{"formula": "NbP2S8", "sg": "P-4n2", "case": "(101) surface, ending in half a plane of S over P, from the bulk band edges", "xc": "r2SCAN meta-GGA", "ionization potential (IP) [eV]": 5.80}
{"formula": "Bi₆SnSe₁₀ (0001)", "sg": "R3̄m", "case": "Se-terminated, with Bi, Se, Bi, Se, Se, Bi, Se and Sn beneath, from the bulk band edges", "xc": "HSE06 hybrid DFT", "ionization potential (IP) [eV]": 5.78}
{"formula": "NaPb₂IO₆ (101̄)", "sg": "P2₁/c", "case": "O-terminated, with O and O beneath, from the bulk band edges", "xc": "HSE06 hybrid DFT", "ionization potential (IP) [eV]": 6.49}
{"formula": "AgInS₂ (101̄4)", "sg": "R3̄m", "case": "AgInS₂-terminated, with AgInS₂ beneath, from the bulk band edges", "xc": "r2SCAN meta-GGA", "ionization potential (IP) [eV]": 5.21}
{"formula": "TaSbO₄ (110)", "sg": "Pnna", "case": "O-terminated, with O, O, Ta and O beneath, from the bulk band edges", "xc": "r2SCAN meta-GGA", "ionization potential (IP) [eV]": 7.03}
{"formula": "RbInP₂O₇ (100)", "sg": "P2₁/c", "case": "O-terminated, with O and PO beneath, from the bulk band edges", "xc": "r2SCAN meta-GGA", "ionization potential (IP) [eV]": 7.81}
{"formula": "schafarzikite-type MnSb₂O₄ (110)", "case": "O-terminated, with Sb and O beneath, from the bulk band edges", "xc": "HSE06 hybrid DFT", "ionization potential (IP) [eV]": 6.29}
{"formula": "LiDyP₄O₁₂ (001)", "sg": "C2/c", "case": "terminated by a half layer of O, with O, a half layer of O and P beneath, from the bulk band edges", "xc": "HSE06 hybrid DFT", "remark": "4f levels left out", "ionization potential (IP) [eV]": 11.03}
{"formula": "C₄H₄BrCsN₂O₃ (111)", "sg": "P2₁/c", "case": "H-terminated, with OHBr beneath, from the bulk band edges", "xc": "r2SCAN+rVV10", "ionization potential (IP) [eV]": 6.17}
{"formula": "ZrNF (011)", "sg": "P2₁/c", "case": "F-terminated, with ZrN₂ beneath, from the bulk band edges", "xc": "HSE06 hybrid DFT", "ionization potential (IP) [eV]": 5.62}
{"formula": "LiReO₄ (010)", "sg": "P1̄", "case": "O-terminated, with LiReO (out of Li₂ReO₂), a half layer of O and LiO₄ beneath, from the bulk band edges", "xc": "r2SCAN meta-GGA", "ionization potential (IP) [eV]": 8.36}
{"formula": "NiSi₆₄ (111)", "sg": "P4̄3m", "case": "terminated by 16 Si, with 16 Si and Ni beneath, from the bulk band edges", "xc": "r2SCAN meta-GGA", "ionization potential (IP) [eV]": 4.96}
{"formula": "Sr₃WO₆ (111)", "sg": "C2/m", "case": "O-terminated, with O and O beneath, from the bulk band edges", "xc": "r2SCAN meta-GGA", "ionization potential (IP) [eV]": 5.68}
{"formula": "Sr₃Ge₂As₄ (100)", "sg": "P2₁/c", "case": "terminated by Sr (out of SrGe), with a half layer of As, Ge, 2 Sr, Ge (out of SrGe) and As beneath, from the bulk band edges", "xc": "r2SCAN+rVV10", "ionization potential (IP) [eV]": 2.10}
{"formula": "KSb2(PO4)(SO4)2", "sg": "P-1", "case": "(010) surface, ending in half a plane of O over half a plane of O and OS, from the bulk band edges", "xc": "HSE06 hybrid DFT", "ionization potential (IP) [eV]": 8.44}
{"formula": "La3BiO3", "sg": "C2/m", "case": "(100) surface, ending in O over La2Bi, from the bulk band edges", "xc": "HSE06 hybrid DFT", "ionization potential (IP) [eV]": 2.56}
{"formula": "CsYMo₂O₈ (101)", "sg": "P2/c", "case": "O-terminated, with O and 2 O beneath, from the bulk band edges", "xc": "HSE06 hybrid DFT", "ionization potential (IP) [eV]": 8.61}
{"formula": "GaS₂ (101̄)", "sg": "P1̄", "case": "S-terminated, with Ga beneath, from the bulk band edges", "xc": "HSE06 hybrid DFT", "ionization potential (IP) [eV]": 6.47}
{"formula": "AlCr3VS8", "sg": "R3m", "case": "(12-32) surface, ending in CrS2 (out of CrVS4) over CrS2 (out of Cr2S3) and Al, from the bulk band edges", "xc": "r2SCAN meta-GGA", "ionization potential (IP) [eV]": 5.90}
{"formula": "fluorite-type CoF₂ (110)", "case": "CoF₂-terminated, with CoF₂ beneath, from the bulk band edges", "xc": "r2SCAN+U", "ionization potential (IP) [eV]": 6.95}
{"formula": "SrGeOSe₂ (103)", "sg": "P2₁2₁2₁", "case": "terminated by SrO (out of SrO₂Se), with Se, Se, OSe (out of SrO₂Se) and GeSe beneath, from the bulk band edges", "xc": "r2SCAN meta-GGA", "ionization potential (IP) [eV]": 6.12}
{"formula": "CaZn₂N₂ (0001)", "sg": "P3̄m1", "case": "Zn-terminated, with N beneath, from the bulk band edges", "xc": "r2SCAN meta-GGA", "ionization potential (IP) [eV]": 3.94}
{"formula": "RhAsS (100)", "sg": "Pca2₁", "case": "AsS-terminated, with 2 Rh beneath, from the bulk band edges", "xc": "r2SCAN meta-GGA", "ionization potential (IP) [eV]": 5.74}
{"formula": "CsCoCl₃·2H₂O (001)", "sg": "Pcca", "case": "terminated by 2 H, with 2 Cl beneath, from the bulk band edges", "xc": "r2SCAN+U", "ionization potential (IP) [eV]": 6.27}